DFT results

Compound & Space group & Theory & Remark & Result \\
\hline
Sm$_2$O$_2$Te(101) with a NaInSe$_2$(10$\bar{1}$1) overlayer & - & r2SCAN+rVV10 with HSE06 band edges & 4f levels left out & valence band step from Sm$_2$O$_2$Te to NaInSe$_2$ -1.47 eV; conduction band step from Sm$_2$O$_2$Te to NaInSe$_2$ -1.71 eV \\
P4/nmm SrHBr(001) on P-3m1 CaO2H2(0001) & - & r2SCAN+rVV10 & - & work per unit area to separate the interface into two free surfaces 0.195 J/m^2; minimum interfacial distance 2.64 angstrom; interface dipole potential 0.101 eV \\
Ta(100) with a Ti$_3$Ge(100) overlayer & - & r2SCAN+rVV10 & - & work per unit area to separate the interface into two free surfaces 4.16 J/m^2; minimum interfacial distance 2.65 angstrom; work function of Ti$_3$Ge minus that of Ta -0.459 eV \\
Bi$_2$Se$_3$(0001) with a ZnSe(111)A overlayer & - & r2SCAN+rVV10 & - & work per unit area to separate the interface into two free surfaces 0.382 J/m^2; minimum interfacial distance 2.79 angstrom; interface dipole potential 0.370 eV \\
AgScSe$_2$(0001) with a Bi$_4$O$_7$(010) overlayer & - & r2SCAN+rVV10 & - & work per unit area to separate the interface into two free surfaces 1.15 J/m^2; minimum interfacial distance 2.34 angstrom; interface dipole potential -1.00 eV \\
P63/mmc Hf(10-11) on P-4m2 AlGaAs2(100) [zincblende (110)] & - & r2SCAN+rVV10 & this method failed a lab check: work of separation & work per unit area to separate the interface into two free surfaces 2.58 J/m^2 \\
MoSe$_2$(0001) with a NaLuS$_2$(10$\bar{1}$4) overlayer, coincidence cell 2 & - & r2SCAN+rVV10 & - & work per unit area to separate the interface into two free surfaces 0.329 J/m^2; minimum interfacial distance 3.48 angstrom; interface dipole potential -0.0319 eV \\
interface of ZnSe with MgS grown on GaAs(001) & - & HSE06+SOC & - & conduction band step from ZnSe to MgS 0.582 eV; valence band step from MgS to ZnSe 1.63 eV; calculated band gap E$_g$ of ZnSe 2.32 eV; calculated band gap E$_g$ of MgS 4.53 eV \\
TiCoSb(100) with an orthorhombic SrZrO$_3$(010) overlayer, coincidence cell 2 & - & r2SCAN+rVV10 with HSE06 band edges & - & valence band step from TiCoSb to SrZrO$_3$ -2.15 eV; conduction band step from TiCoSb to SrZrO$_3$ 1.75 eV \\
Fm-3m Al(111) on R-3 Y6WO12(10-11) & - & r2SCAN+rVV10 with HSE06 band edges & this method failed a lab check: a barrier's change between two metals on one substrate & Schottky barrier Φ$_n$ 0.272 eV; Schottky barrier Φ$_p$ 4.15 eV \\
P63/mmc Hf2S(0001) on Fm-3m Ca(111), fit 2 & - & r2SCAN+rVV10 & - & work per unit area to separate the interface into two free surfaces 2.81 J/m^2; minimum interfacial distance 2.60 angstrom; work function of Hf$_2$S minus that of Ca 2.87 eV \\
interface of PbTiO$_3$ with K$_{0.5}$Ag$_{0.5}$Ta$_{0.75}$Sb$_{0.25}$O$_3$ grown on PrScO$_3$(001) & - & a dielectric-dependent hybrid+SOC & this method failed a lab check: barrier for electrons & conduction band step from PbTiO$_3$ to K$_{0.5}$Ag$_{0.5}$Ta$_{0.75}$Sb$_{0.25}$O$_3$ 0.359 eV \\
P-31m Ta2N(0001) on Fd-3m ZrW2(111) & - & r2SCAN+rVV10 & - & work per unit area to separate the interface into two free surfaces 7.19 J/m^2; minimum interfacial distance 2.74 angstrom; work function of Ta$_2$N minus that of ZrW$_2$ -0.191 eV \\
K$_2$O(111) with a SnO(001) overlayer & - & r2SCAN+rVV10 with HSE06 band edges & - & valence band step from K$_2$O to SnO 0.222 eV; conduction band step from K$_2$O to SnO -2.75 eV \\
hexagonal CdS(10$\bar{1}$0) with a tetragonal BaTiO$_3$(100) overlayer & - & r2SCAN+rVV10 with HSE06 band edges & - & valence band step from CdS to BaTiO$_3$ -1.44 eV; conduction band step from CdS to BaTiO$_3$ -0.349 eV \\
P-3m1 Li2CeP2(0001) on R-3m RbYS2(0001) & - & r2SCAN+rVV10 with HSE06 band edges & - & valence band step from RbYS$_2$ to Li$_2$CeP$_2$ -0.469 eV; conduction band step from RbYS$_2$ to Li$_2$CeP$_2$ -2.25 eV \\
Al$_2$TiO$_5$(010) with a ScAl$_3$(110) overlayer & - & r2SCAN+rVV10 & - & minimum interfacial distance 1.82 angstrom; interface dipole potential -1.14 eV \\
BaS(100) with a Sc$_2$Se$_3$(001) overlayer & - & r2SCAN+rVV10 with HSE06 band edges & - & valence band step from BaS to Sc$_2$Se$_3$ 0.572 eV; conduction band step from BaS to Sc$_2$Se$_3$ -1.24 eV \\
(Zr,Ba)O$_x$-inserted amorphous SiO$_2$/HfO$_2$ (inserted cations: 75% Zr, 25% Ba) & - & r2SCAN & a learned potential made the glass & thickness gain 2.76 angstrom; formation energy per cation from the crystalline oxide -0.179 eV \\
Au$_3$Nb electrode on SiO$_2$ & - & r2SCAN with HSE06 band edges & a learned potential made the glass; doubtful & Schottky barrier Φ$_p$ 4.75 eV \\
Fe$_8$Co$_2$Ga(102) surface & C2/m & r2SCAN & - & surface formation energy 2.39 J/m^2 \\
Nb(110)–rock salt-type NaF(001) interface & - & r2SCAN+rVV10 & this method failed a lab check: a work of adhesion's change between two substrates & reversible work per unit area to separate the interface into two free surfaces 0.410 J/m^2; effective work of adhesion min(W$_{sep}$, 2γ_metal) 0.408 J/m^2; contact angle 147 ° \\
CuAl(001) with an Al(110) overlayer, coincidence cell 4 & - & r2SCAN+rVV10 & - & work per unit area to separate the interface into two free surfaces 2.57 J/m^2; minimum interfacial distance 2.35 angstrom; work function of Al minus that of CuAl -0.438 eV \\
Pnma NdRhO3(001) on F-43m GaAs(110) & - & r2SCAN+rVV10 & - & work per unit area to separate the interface into two free surfaces 1.86 J/m^2; minimum interfacial distance 1.89 angstrom; interface dipole potential -0.455 eV \\
CoBe3 & Fm-3m & r2SCAN+rVV10 & - & average volume per atom 8.2 Å^3/atom \\
P-3m1 Hf2N2S(0001) on R-3m Sb2Te3(0001) & - & r2SCAN+rVV10 with HSE06 band edges & - & valence band step from Sb$_2$Te$_3$ to Hf$_2$N$_2$S -0.663 eV; conduction band step from Sb$_2$Te$_3$ to Hf$_2$N$_2$S 0.875 eV \\
thortveitite-type Ca$_2$As$_2$O$_7$ & C2/m & r2SCAN & - & calculated electronic band gap 4.47 eV \\
CdCN$_2$(11$\bar{2}$0) with a BaSrTi$_2$O$_6$(100) [perovskite (110)] overlayer & - & r2SCAN+rVV10 & - & work per unit area to separate the interface into two free surfaces 1.10 J/m^2; minimum interfacial distance 2.14 angstrom; interface dipole potential 0.193 eV \\
1L-ZrSeS/1L-WS$_2$ & - & HSE06 with r2SCAN's spin-orbit shift & - & calculated band gap E$_g$ of WS$_2$ 2.04 eV; calculated band gap E$_g$ of ZrSeS 1.38 eV \\
body-centered cubic W(100) with a Pt(100) overlayer, coincidence cell 2 & - & r2SCAN+rVV10 & - & work per unit area to separate the interface into two free surfaces 5.90 J/m^2; minimum interfacial distance 2.46 angstrom; work function of Pt minus that of W 1.36 eV \\
F-43m CuI(110) on Pm-3m BaSnO3(110), fit 4 & - & r2SCAN+rVV10 & - & work per unit area to separate the interface into two free surfaces 0.498 J/m^2; minimum interfacial distance 1.92 angstrom; interface dipole potential 0.196 eV \\
WSe$_2$(0001) with a SrZnO$_2$(001) overlayer & - & r2SCAN+rVV10 with HSE06 band edges & - & valence band step from WSe$_2$ to SrZnO$_2$ -1.56 eV; conduction band step from WSe$_2$ to SrZnO$_2$ 0.877 eV \\